DFT results

According to PBEsol on r²SCAN geometries, Au migration by the interstitial mechanism in ZrB2 (space group P6/mmm) (remark: not checked against measurements; a lower path may be missing) has a barrier to migration parallel to the (001) plane of 4.73 eV, an upper-bound activation energy for migration in three dimensions of 4.84 eV and a migration barrier for purely interstitial diffusion, without occupying a host lattice site of 0.31 eV.
According to r2SCAN, Pt_i migration in molybdenum monocarbide (MoC) (space group P-6m2) (remark: not checked against measurements) has a barrier to migration parallel to the (001) plane of 1.69 eV, a 3D migration barrier of 3.14 eV, a solution energy at the highest saddle point, relative to bulk Pt of 11.54 eV, a true interstitial energy above the ground-state configuration on a host lattice site of 1.19 eV and a migration barrier for purely interstitial diffusion, without occupying a host lattice site of 2.24 eV.
According to PBEsol on r²SCAN geometries, beryllium diffusion via vacancies in pentatitanium trisilicide (Ti5Si3) (space group P6_3/mcm) (occupying the Ti lattice site, associated with a missing Ti atom) (remark: not checked against measurements; an upper bound; activation energies built on it missed their lab check) has an activation energy for migration in the [001] direction of 2.47 eV, an upper-bound activation energy for migration in three dimensions of 2.79 eV and a highest saddle-point energy for solute jumps, relative to the most stable solute–vacancy pair of 1.28 eV.
At the optB86b-vdW on r²SCAN geometries level, Au migration by the vacancy mechanism in IrO2 (space group P42/mnm) (on Ir's site, paired with a vacancy of Ir) (remark: not checked against measurements; a structure wasn't relaxed in its final electronic state; activation energies built on it missed their lab check) shows a barrier to migration parallel to the (001) plane of 4.26 eV, an upper-bound activation energy for migration in three dimensions of 4.51 eV and a highest saddle-point energy for solute jumps, relative to the most stable solute–vacancy pair of 3.45 eV.
According to optB86b-vdW on r²SCAN geometries, calcium diffusion via vacancies in rhodium silicide (RhSi) (space group Pnma) (Si-substitutional, in a pair with V_Si, axes chosen so that c > a > b) (remark: not checked against measurements; an upper bound; activation energies built on it missed their lab check) has an activation energy for migration in the [010] direction of 1.93 eV, an upper-bound activation energy for migration in three dimensions of 2.61 eV and a highest saddle-point energy for solute jumps, relative to the most stable solute–vacancy pair of 0.56 eV.
At the RPBE on r²SCAN geometries level, Ir_i migration in tantalum disilicide (TaSi2) (space group P6_222) (remark: not checked against measurements) shows an activation energy for migration in the [100] direction of 1.94 eV, a 3D migration barrier of 2.25 eV and a solution energy at the highest saddle point, relative to bulk Ir of 4.35 eV.
According to HSE06, F_i migration in zinc-blende gallium antimonide (path: the lowest for long-range travel, charge -1) (remark: not checked against measurements) has a migration barrier Em of 0.66 eV, a ΔVm (> 0 if the migration barrier rises under compression) of 1.0 Å³, a strain derivative of the migration barrier for biaxial strain in the (001) plane (tensile positive) of -4 meV/%, a (∂Em/∂ε)_min over orientations, uniaxial stress along [110], tension positive of -23 meV/% and an upper limit over orientations of the slope of hopping barrier versus tensile strain, uniaxial loading along [110] of 19 meV/%.
At the r2SCAN level, Ge_i migration in baddeleyite (zirconium dioxide) (path: the lowest for long-range travel within one plane, charge 0) (remark: not checked against measurements) shows a migration barrier Em of 2.64 eV.
According to PBEsol, diffusion of the pair of substitutional B and a vacancy on Si sites in bulk tetragonal WSi2 (remark: the same calculation in r2SCAN missed its lab check) has a migration activation energy of 0.69 eV.
At the HSE06 level, oxygen-vacancy-assisted migration of oxygen-site carbon in zircon-type hafnium silicate (path: the lowest for long-range travel along one line, charge -2) (remark: not checked against measurements) shows a migration barrier Em of 3.95 eV.
At the optB86b-vdW on r²SCAN geometries level, manganese diffusion via vacancies in OsAl (space group Pm-3m) (occupying the Os lattice site, associated with a missing Os atom) (remark: not checked against measurements; an upper bound; activation energies built on it missed their lab check) shows a 3D migration barrier of 2.82 eV and a highest saddle-point energy for solute jumps, relative to the most stable solute–vacancy pair of 2.19 eV.
According to RPBE on r²SCAN geometries, antimony diffusion via vacancies in niobium nitride (NbN) (space group P-6m2) (occupying the Nb lattice site, associated with a missing Nb atom) (remark: not checked against measurements; activation energies built on it missed their lab check) has a barrier to migration parallel to the (001) plane of 2.85 eV, an upper-bound activation energy for migration in three dimensions of 3.25 eV and a highest saddle-point energy for solute jumps, relative to the most stable solute–vacancy pair of 1.42 eV.
At the optB86b-vdW on r²SCAN geometries level, silicon diffusion via vacancies in molybdenum phosphide (MoP) (space group P-6m2) (occupying the Mo lattice site, associated with a missing Mo atom) (remark: not checked against measurements; a structure wasn't relaxed in its final electronic state; activation energies built on it missed their lab check) shows a barrier to migration parallel to the (001) plane of 3.55 eV, an upper-bound activation energy for migration in three dimensions of 4.43 eV and a highest saddle-point energy for solute jumps, relative to the most stable solute–vacancy pair of 3.55 eV.
According to r2SCAN, lithium diffusion via vacancies in osmium (Os) (space group P6_3/mmc) (occupying the Os lattice site, associated with a missing Os atom) (remark: not checked against measurements) has a 3D migration barrier of 2.79 eV, a highest saddle-point energy for solute jumps, relative to the most stable solute–vacancy pair of 0.74 eV and a binding energy of the solute–vacancy pair (positive values mean binding) of 0.22 eV.
According to optB86b-vdW on r²SCAN geometries, Be_i migration in titanium disilicide (TiSi2) (space group Fddd) (a is the shortest and c the longest lattice vector) (remark: not checked against measurements) has an activation energy for migration in the [110] direction of 1.36 eV, a 3D migration barrier of 1.56 eV and a solution energy at the highest saddle point, relative to bulk Be of 2.25 eV.
According to PBEsol on r²SCAN geometries, In_i migration in zirconium nitride (ZrN) (space group Fm-3m) (remark: not checked against measurements) has a 3D migration barrier of 2.74 eV, a solution energy at the highest saddle point, relative to bulk In of 14.97 eV, a true interstitial energy above the ground-state configuration on a host lattice site of 2.04 eV and a migration barrier for purely interstitial diffusion, without occupying a host lattice site of 0.70 eV.
According to optB86b-vdW on r²SCAN geometries, cobalt diffusion via vacancies in gold (Au) (space group Fm-3m) (occupying the Au lattice site, associated with a missing Au atom) (remark: not checked against measurements) has a 3D migration barrier of 0.79 eV, a highest saddle-point energy for solute jumps, relative to the most stable solute–vacancy pair of 0.79 eV and a binding energy of the solute–vacancy pair (positive values mean binding) of 0.04 eV.
At the RPBE on r²SCAN geometries level, magnesium diffusion via vacancies in Ni2Al3 (space group P-3m1) (begun from Mg on an Ni site and an Ni vacancy, lowest pair configuration with Mg relocated to an Al site) (remark: not checked against measurements; an upper bound; activation energies built on it missed their lab check) shows a barrier to migration parallel to the (001) plane of 2.15 eV, an upper-bound activation energy for migration in three dimensions of 2.92 eV and a highest saddle-point energy for solute jumps, relative to the most stable solute–vacancy pair of 1.39 eV.
At the PBEsol on r²SCAN geometries level, Cd_i migration in ruthenium monosilicide (RuSi) (space group Pm-3m) (remark: not checked against measurements; sensitive to the numerical settings) shows a 3D migration barrier of 2.69 eV and a solution energy at the highest saddle point, relative to bulk Cd of 10.78 eV.
At the RPBE on r²SCAN geometries level, Re_i migration in palladium silicide (Pd2Si) (space group P-62m) (remark: not checked against measurements; a lower path may be missing) shows an activation energy for migration in the [001] direction of 2.54 eV, a solution energy at the highest saddle point, relative to bulk Re of 4.80 eV and a migration barrier for purely interstitial diffusion, without occupying a host lattice site of 2.45 eV.
According to r2SCAN, Ge_i migration in fluorite calcium fluoride (path: the lowest for long-range travel, charge +2) (remark: depends on the cell's size; not checked against measurements) has a migration barrier Em of 2.12 eV, a ΔVm (> 0 if the migration barrier rises under compression) of 17.0 Å³, a lowest slope of migration energy vs. tensile biaxial strain in the (001) plane among hop orientations of -171 meV/%, a dE_m/dε for in-plane biaxial strain, (001) plane (ε > 0 in tension, max. over orientations) of -96 meV/%, a (∂Em/∂ε)_min over orientations, uniaxial stress along [110], tension positive of -108 meV/% and an upper limit over orientations of the slope of hopping barrier versus tensile strain, uniaxial loading along [110] of 57 meV/%.
According to r2SCAN, Os migration by the vacancy mechanism in Ta2N (space group P-31m) (on Ta's site, paired with a vacancy of Ta) (remark: not checked against measurements; activation energies built on it missed their lab check) has a barrier to migration parallel to the (001) plane of 3.43 eV, an upper-bound activation energy for migration in three dimensions of 3.60 eV and a highest saddle-point energy for solute jumps, relative to the most stable solute–vacancy pair of 3.22 eV.
According to RPBE on r²SCAN geometries, tin diffusion via vacancies in zirconium disilicide (ZrSi2) (space group Cmcm) (Si-site substitution with a V_Si partner, c < a < b setting) (remark: not checked against measurements; activation energies built on it missed their lab check) has a barrier to migration parallel to the (010) plane of 0.91 eV, an upper-bound activation energy for migration in three dimensions of 2.30 eV and a highest saddle-point energy for solute jumps, relative to the most stable solute–vacancy pair of 0.45 eV.
According to r2SCAN, potassium diffusion via vacancies in niobium disilicide (NbSi2) (space group P6_222) (occupying the Si lattice site, associated with a missing Si atom) (remark: not checked against measurements; activation energies built on it missed their lab check) has an activation energy for migration in the [001] direction of 2.27 eV, an upper-bound activation energy for migration in three dimensions of 2.79 eV and a highest saddle-point energy for solute jumps, relative to the most stable solute–vacancy pair of 2.26 eV.
At the PBEsol on r²SCAN geometries level, Au_i migration in titanium monosilicide (TiSi) (space group Pnma) (setting with b shortest and a longest) (remark: not checked against measurements) shows an activation energy for migration in the [010] direction of 2.11 eV, a 3D migration barrier of 2.47 eV, a solution energy at the highest saddle point, relative to bulk Au of 6.28 eV, a true interstitial energy above the ground-state configuration on a host lattice site of 0.51 eV and a migration barrier for purely interstitial diffusion, without occupying a host lattice site of 1.60 eV.
At the r2SCAN level, Fe migration by the interstitial mechanism in Ta (space group Im-3m) (remark: not checked against measurements; activation energies built on it missed their lab check) shows a 3D migration barrier of 0.15 eV.
At the r2SCAN level, diffusion of the pair of substitutional Zn and a vacancy on Si sites along the (211) twin boundary in C11b MoSi2 (remark: not checked against measurements) shows an energy barrier to migration along [1-20] of 1.76 eV, an energy barrier to migration along [21-5] of 1.76 eV and an excess migration barrier over bulk for the easiest direction of 1.12 eV.
At the r2SCAN level, Mg migration by the interstitial mechanism in alpha-quartz GeO2 (space group P3121) (path: the lowest for long-range travel along one line, charge +2) (remark: not checked against measurements) shows a migration barrier Em of 0.11 eV.
According to PBEsol, indium-vacancy-assisted migration of indium-site yttrium in cubic indium phosphide (space group F-43m) (path: the lowest for long-range travel, charge -3) has a migration barrier Em of 1.57 eV.
At the PBEsol level, diffusion of the interstitial H along the coincidence interface of C54 TiSi2(001) with Si-terminated 3C-SiC(111) (3 surface cells matched to 7, twisted by 10.7°, SiC under 1.6% and 1% strain, shortest axis taken as a and longest as c) (remark: the same calculation in r2SCAN missed its lab check; an idealized interface) shows an energy barrier to migration along [110] of 0.82 eV, an Ea for in-plane migration perpendicular to [110] of 0.82 eV, an excess migration barrier over bulk for the easiest direction of 0.38 eV and a migration barrier in the easiest direction minus the bulk's, plus the segregation energy of 0.08 eV.
According to r2SCAN, diffusion of the O self-interstitial along the (01-12) twin boundary in corundum Al2O3 (with charge 0) (remark: this method missed its lab check) has an energy barrier to migration along [2-1-10] of 1.68 eV, an energy barrier to migration along [01-1-1] of 0.59 eV, an excess migration barrier over bulk for the easiest direction of -0.62 eV and a migration barrier in the easiest direction minus the bulk's, plus the segregation energy of -1.44 eV.
At the optB86b-vdW on r²SCAN geometries level, zirconium diffusion via vacancies in hafnium carbide (HfC) (space group Fm-3m) (occupying the Hf lattice site, associated with a missing Hf atom) (remark: not checked against measurements; a lower path may be missing; activation energies built on it missed their lab check) shows a 3D migration barrier of 4.81 eV and a highest saddle-point energy for solute jumps, relative to the most stable solute–vacancy pair of 4.73 eV.